Simulation summary

Task: estimate the DFT (PBEsol) result for Li2PdH4 in No. 139.
Answer: hole conductivity effective mass (directional harmonic mean) 1.116 m_e, G_VRH 13.45 GPa, VRH-averaged elastic modulus E 35.48 GPa, c11 91.57 GPa and c12 5.90 GPa

Q: What does DFT (PBEsol) give for Cs5AuCl4 in No. 139?
A: The hole conductivity effective mass (directional harmonic mean) is 0.644 m_e, the G_VRH is 6.20 GPa, the VRH-averaged elastic modulus E is 16.13 GPa, the c11 is 21.41 GPa and the c12 is 14.84 GPa.

Q: What does TASK give for NaBaAgSnTe2S2 in C2?
A: The hole conductivity effective mass (directional harmonic mean) is 1.137 m_e.

Q: What does TASK give for Cs2AsCl5 in No. 107 (remark: doubtful)?
A: The hole conductivity effective mass (directional harmonic mean) is 3.432 m_e.

Q: What does r2SCAN+D3(BJ) give for Be3ZnAt8 in No. 5?
A: The hole conductivity effective mass (directional harmonic mean) is 0.561 m_e, the highest phonon frequency at q = 0 for the cell used in the calculation is 435.6 cm-1 and the enthalpy of mixing ΔH_mix from the Ibam end members BeAt2 and ZnAt2 is 4.299 meV per atom.

Q: What does DFT (PBEsol) give for Al6P2As3Sb in No. 115 (remark: doubtful)?
A: The hole conductivity effective mass (directional harmonic mean) is 0.394 m_e.

Q: What does DFT (r2SCAN) give for Cd3Mg2SeTe4 in No. 119?
A: The hole conductivity effective mass (directional harmonic mean) is 0.341 m_e.

Task: estimate the DFT (r2SCAN) result for BeCd4Se3Te2 in Imm2.
Answer: hole conductivity effective mass (directional harmonic mean) 0.265 m_e

Q: What does PBEsol+D3(BJ) give for Ag2MgSiO4 in C2/m (remark: doubtful)?
A: The hole conductivity effective mass (directional harmonic mean) is 1.532 m_e.

Q: What does vdW-DF3-opt2 give for Zn3Sb6SeS2 in No. 8?
A: The hole conductivity effective mass (directional harmonic mean) is 0.124 m_e.

Q: What does r2SCAN+D3(BJ) give for Ca2HgO2Cl2 in No. 12?
A: The hole conductivity effective mass (directional harmonic mean) is 2.088 m_e.

Q: What does DFT (r2SCAN) give for Al3As2N in Cmc21?
A: The hole conductivity effective mass (directional harmonic mean) is 0.521 m_e, the G_VRH is 59.60 GPa, the VRH-averaged elastic modulus E is 150.7 GPa, the highest phonon frequency at q = 0 for the cell used in the calculation is 629.8 cm-1, the enthalpy of mixing ΔH_mix from the P63mc end members AlN and AlAs is 154.0 meV per atom and the Voigt-Reuss-Hill Poisson ratio ν_VRH is 0.264.

Task: estimate the v2-sregTM result for SrCaNBr in No. 186 (remark: doubtful).
Answer: hole conductivity effective mass (directional harmonic mean) 2.974 m_e

Task: estimate the WC result for Li2MgBr2Cl2 in Cmmm (remark: doubtful).
Answer: hole conductivity effective mass (directional harmonic mean) 0.838 m_e

Q: What does DFT-LDA give for K2TeSe3 in Cc (remark: doubtful)?
A: The hole conductivity effective mass (directional harmonic mean) is 1.533 m_e.

Task: estimate the DFT (r2SCAN) result for Li2MgHfSe4 in P2/m.
Answer: hole conductivity effective mass (directional harmonic mean) 0.429 m_e

Task: estimate the r2SCAN+D4 result for Au2AlBSe4 in No. 82 (remark: doubtful).
Answer: hole conductivity effective mass (directional harmonic mean) 0.309 m_e

Task: estimate the DFT (PBEsol) result for Mg3BN3 in No. 176.
Answer: hole conductivity effective mass (directional harmonic mean) 1.955 m_e, G_VRH 91.96 GPa, VRH-averaged elastic modulus E 226.1 GPa, c11 288.6 GPa and c12 64.73 GPa

Q: What does DFT (PBEsol) give for Ag2AsOF5 in No. 44 (remark: doubtful)?
A: The hole conductivity effective mass (directional harmonic mean) is 8.689 m_e.

Task: estimate the hybrid DFT (HSE06) result for Hg3ZnS2Te2 in No. 38.
Answer: hole conductivity effective mass (directional harmonic mean) 0.098 m_e

Task: estimate the DFT (PBEsol) result for MgZnSb2O7 in No. 5 (remark: doubtful).
Answer: hole conductivity effective mass (directional harmonic mean) 5.155 m_e

Task: estimate the MS2 result for IrAlS in No. 31.
Answer: hole conductivity effective mass (directional harmonic mean) 0.441 m_e

Q: What does SOGGA11 give for CsIrSe2 in No. 194?
A: The hole conductivity effective mass (directional harmonic mean) is 0.815 m_e, the G_VRH is 27.89 GPa, the VRH-averaged elastic modulus E is 68.55 GPa, the c11 is 118.6 GPa and the c12 is 34.05 GPa.

Q: What does optB88-vdW give for YHSeS in Pm?
A: The hole conductivity effective mass (directional harmonic mean) is 0.582 m_e and the enthalpy of mixing ΔH_mix from the Pmn21 end members YHSe2 and YHS2 is 9.243 meV per atom.

Task: estimate the HISS result for Mg2Cd4S3Se3 in No. 8 (remark: doubtful).
Answer: hole conductivity effective mass (directional harmonic mean) 0.578 m_e

Task: estimate the DFT (PBEsol) result for MgBeSi2As4 in I-4.
Answer: hole conductivity effective mass (directional harmonic mean) 0.252 m_e, G_VRH 38.40 GPa, VRH-averaged elastic modulus E 97.64 GPa, c11 106.8 GPa and c12 51.15 GPa

Q: What does N12 give for SrPtO3 in No. 63 (remark: doubtful)?
A: The hole conductivity effective mass (directional harmonic mean) is 2.048 m_e.

Q: What does DFT-LDA give for LiScTe2 in No. 166 (remark: doubtful: the gap is so narrow that the bands may be inverted)?
A: The hole conductivity effective mass (directional harmonic mean) is 0.247 m_e.

Task: estimate the MGGAC result for RbTlTe in No. 160.
Answer: hole conductivity effective mass (directional harmonic mean) 0.819 m_e

Q: What does OFR2 give for SrCaMgPSb in No. 36?
A: The hole conductivity effective mass (directional harmonic mean) is 0.513 m_e.

Task: estimate the DFT (PBEsol) result for Ag3PS4 in No. 121 (remark: doubtful).
Answer: hole conductivity effective mass (directional harmonic mean) 0.702 m_e

Task: estimate the mTASK result for NaKCd2As2 in No. 99 (remark: doubtful).
Answer: hole conductivity effective mass (directional harmonic mean) 0.436 m_e